Simulation summary

With r2SCAN+rVV10, harmonic, we obtain for CaLa₂GeO₆ (space group R-3) a minimum optical phonon frequency at q = 0 (r2SCAN, imaginary given as negative) of 85 1/cm, a max. phonon frequency at q = 0 (r2SCAN, without NAC) of 700 1/cm, a minimum r2SCAN phonon frequency at cell-doubling zone-boundary points (negative if imaginary) of 60 1/cm, a softest unstable phonon frequency calculated with the r2SCAN functional (negative, or 0 if there is none) of 0 1/cm, a max. phonon freq. (r2SCAN) of 707 1/cm and a r2SCAN phonon frequency averaged over all modes of 323 1/cm.